LuPt2Be (space group Cmcm) was studied in r2SCAN, where its mean Bader effective charge QB of Lu equals 1.84 e, its mean Bader effective charge QB of Pt equals -1.70 e and its mean Bader effective charge QB of Be equals 1.56 e.